| Formula | Symmetry | Functional | Result |
|---|---|---|---|
| Li$_{2}$LuON | P3m1, #156 | DD-r²SCANH with spin-orbit coupling | computed band gap 5.28 eV |
| ScPd intermetallic | Pm$\bar{3}$m, #221 | r²SCAN, from the Fermi surface | ⟨ω$_{p}$⟩ 6.82 eV |